Calculated properties

With DFT-HSE06, we obtain for a neutral Sr vacancy in a sheet of SrO4Cl2 (28-atom cell) a total spin moment per cell of 2 Bohr magnetons.
Calculations on CaRb2Cl2I2 [I4/mmm, tetragonal] with DFT-PBEsol yield a volume of 37.1 Å^3/atom.
Calculations on As substituting for S (site 3 of 5) in a sheet of Hf2Zr2S5Te3 (1 in 15) with DFT-HSE06 (remark: doubtful: it includes the strain energy of another functional's geometry) yield a substitution energy of 2.27 eV.
With DFT-HSE06, we obtain for the (110) surface of Li4IrO4 (lithium iridium oxide) [I4/m, tetragonal] (10.1 Å slab) (remark: not the ground state; doubtful: two programs disagree under PBEsol) a surface energy γ of 0.65 J/m^2.
Calculations on the (010) surface of Mg2ZnTe3 (magnesium zinc telluride) [Cc, monoclinic] (6.7 Å slab) with HSEsol yield a CBM depth below vacuum of 3.44 eV.
With DFT-PBEsol, we obtain for the (100) surface of Mn2AlSi (manganese aluminum silicide) [I4/mmm, tetragonal] (5.6 Å slab) a vacuum work function of 4.62 eV.
With HISS, we obtain for YbNi2P2 (ytterbium nickel phosphide) [Fmmm, orthorhombic] a volume of 13.7 Å^3/atom.
With mBEEF, we obtain for Ta2W [Cmcm] a DOS within ~0.2 eV of E_F of 0.843 states/eV per atom.